1. bare Cu(111) vs. methylated amorphous SiO2 standing in for SiOCH, σ(Si-CH3) = 2.8 nm⁻², σ(OH) = 1.4 nm⁻², initial uptake of RuO4 after the inhibitor butanethiol (100 Pa; a layer with a one-molecule gap in each cell wherever it stays), P_prec = 10 Pa: transition-state theory on r2SCAN+rVV10 (no better than guessing on published processes) (remark: this method missed its lab check on sticking probabilities; first steps on ideal surfaces, not a film's selectivity; one patch of a glass that a learned potential made; the slab may have a lower form; this approach missed its lab check on selectivity; uptake on Cu(111) may be too high; uptake on SiOCH may be too low) log10[uptake rate on Cu(111) / uptake rate on SiOCH] at 150 °C 13.2, log10[uptake rate on Cu(111) / uptake rate on SiOCH] at 250 °C 11.5